Calculated properties

Task: estimate the r2SCAN result for VTaLa2N5 (space group P2_1).
Answer: calculated band gap with spin-orbit coupling 0.00 eV

Q: What does r2SCAN give for La4RuRh (space group C2/c)?
A: The permittivity at 633 nm (ε1) is -0.66 and the permittivity at 633 nm (ε2) is 15.

Task: estimate the r2SCAN+rVV10 shifted to the HSE06 gap result for AgIBr2 (space group C2/m).
Answer: refractive index at 589 nm (along b) 2.05, refractive index at 589 nm (at 28° from a) 2.13 and refractive index at 589 nm (at 29° from c) 4.63

Q: What does r2SCAN give for CuRh2B (space group Cmcm)?
A: The field gradient Vzz (B) is -0.34 ×10²¹ V/m², the field gradient's asymmetry (B) is 0.30, the quadrupole coupling size (B) is 0.330 MHz and the highest NQR line (B) is 0.168 MHz.

Q: What does r2SCAN+rVV10 shifted to the HSE06 gap give for ThIn2Cl6 (space group P2_1/c)?
A: The refractive index at long wavelengths is 1.93, the electronic permittivity is 3.72, the refractive index at 589 nm is 1.99, the birefringence at long wavelengths is 0.009, the birefringence at 589 nm is 0.011 and the Abbe number is 21.

Q: What does r2SCAN give for ZnRh6Fe5 (space group Immm)?
A: The bulk modulus is 212 GPa.

Q: What does HSE06 give for K2NiF4-type NiPr2O4 (remark: 4f levels left out)?
A: The calculated band gap is 2.4 eV.

Task: estimate the r2SCAN result for Sc4Zr3O12 (space group P-1).
Answer: mean electron effective mass 5.40 m_e

Task: estimate the r2SCAN result for AlRhRuY2 (space group Imm2).
Answer: states at the Fermi level 0.51 per eV per atom

Q: What does r2SCAN give for Ga4Ag4Mg5 (space group I4/m)?
A: The permittivity at 633 nm (ε1) is -27 and the permittivity at 633 nm (ε2) is 23.

Q: What does r2SCAN give for PtRuNbTa (space group Pmmm)?
A: The mean interband ε2 from 800 to 2500 nm is 24.

Q: What does r2SCAN give for FeMn2 (space group Cm)?
A: The formation energy is 0.1 eV/atom.

Q: What does r2SCAN give for Cr3Ta3C (space group Fd-3m)?
A: The mean Bader charge (Ta) is 1.04 e, the mean Bader charge (Cr) is -0.34 e and the mean Bader charge (C) is -2.10 e.

Task: estimate the r2SCAN result for Pd15YLa4 (space group P4/mmm).
Answer: volume 18 Å³/atom

Task: estimate the r2SCAN result for NaGdRe4O16·4H2O (space group P-4n2).
Answer: mean Bader charge (Na) 0.92 e, mean Bader charge (Gd) 2.34 e, mean Bader charge (Re) 2.95 e, mean Bader charge (O) -1.01 e and mean Bader charge (H) 0.64 e

Q: What does r2SCAN give for V2EuRb3O8 (space group P-3m1)?
A: The mean electron effective mass is 19.00 m_e.